- C on Si's site with added H near the SiO2/4H-SiC(11-20) interface, 0.9 Å into the 4H-SiC from interface 1: HSE06 hybrid DFT (remark: one site in one model) total spin moment in charge state -1 0.00 μB